Computed values

| Compound | Case | Method | Remark | Ground-state partial charge on F from Bader analysis [e] |
|---|---|---|---|---|
| fluorinated monoclinic HfO2(001), with 7.6 bridging F per nm² | F atom (bonded to Mo; F-Mo 1.80 Å; one of 2 alike) of intact adsorbed MoF6, coverage 0.95 per nm² | r2SCAN on r2SCAN+rVV10 geometries | one of several forms of this termination; the surface is metastable, as it has a lower form; partly dissociated, with a bond stretched by over 18%; at best metastable, as a reacted form is lower | -0.49 |